[linear response in PBEsol] Zr6PbBi (Pm-3): electron-phonon coupling constant λ = 1.26
[r²SCAN] CaPtSb (Pnma): solar absorptance of a flat surface = 53 %, Q_LSP (−ε′/ε″) at 555 nm = 0.00, reflectance at 555 nm = 35 %, light transmittance τv of a layer of thickness 10 nm under daylight illumination = 38 %, reflectivity difference ΔR between polarisations at λ = 555 nm = 11 points
[r2SCAN+rVV10] Ba2CdP2 (Cmc21): density ρ = 4.93 g/cm³, energy relative to competing phases = -48 meV/atom, atomization energy per atom = 3.66 eV atom⁻¹
[HSE06] layered NbLiO2: theoretical energy band gap = 2.39 eV